NbCoNiAl (space group F-43m), neutral Al-on-Ni antisite, 32-atom cell
functional: HISS
density of states within about 0.4 eV of the Fermi level: 0.311 states/eV per atom
spin polarisation near the Fermi level: 9.08 %
net spin moment of the cell: 17.13 μB
largest spin moment on one atom: 1.783 μB

monoclinic intermetallic ScNiGa4 (space group P21/m)
functional: r2SCAN meta-GGA
density of states within about 0.4 eV of the Fermi level: 0.275 states/eV per atom

rhombohedral intermetallic Ru5Rh (space group R32)
functional: HSE06 hybrid DFT
density of states within about 0.4 eV of the Fermi level: 0.697 states/eV per atom

orthorhombic intermetallic Co3Cu2Al8 (space group Cmmm), Rh_Co (8-fold site), 1 in every 6 substituted
functional: DFT (PBEsol)
density of states within about 0.4 eV of the Fermi level: 0.367 states/eV per atom

orthorhombic intermetallic ScMnRh6 (space group Pmmm), neutral V_Sc, 32-atom host supercell
functional: DFT (PBEsol)
density of states within about 0.4 eV of the Fermi level: 1.156 states/eV per atom
net spin moment of the cell: 0.002 μB
largest spin moment on one atom: 2.945 μB

tetragonal intermetallic Pd6AgBi (space group P4/mmm), neutral Ag_i, 32-atom host supercell
functional: DFT (PBEsol)
density of states within about 0.4 eV of the Fermi level: 0.695 states/eV per atom

trigonal intermetallic Pt3Au2 (space group P-3m1), neutral V_Pt (next to 6 Au and 6 Pt), 35-atom host supercell
functional: HSE06 hybrid DFT
density of states within about 0.4 eV of the Fermi level: 0.659 states/eV per atom

orthorhombic intermetallic Pt2Pd5Al (space group Pbam), neutral V_Al, 32-atom host supercell
functional: r2SCAN+SOC
density of states within about 0.4 eV of the Fermi level: 1.038 states/eV per atom

L12 Rh3Nb, Si_Rh, Si doping level: 8.33%
functional: mBEEF
density of states within about 0.4 eV of the Fermi level: 0.422 states/eV per atom

SrIrZn2 (space group P63/mmc), Au substituting for Zn, 1 in 16
functional: DFT-LDA
density of states within about 0.4 eV of the Fermi level: 0.491 states/eV per atom

MgSc4Ag5 (space group P4/mmm), Zr substituting for Sc (site 2 of 2), 1 in 16
functional: r2SCAN meta-GGA
density of states within about 0.4 eV of the Fermi level: 0.779 states/eV per atom

HfZr4TiSi4 (space group P4/m), neutral B interstitial, 30-atom cell
functional: SCAN+rVV10
density of states within about 0.4 eV of the Fermi level: 0.635 states/eV per atom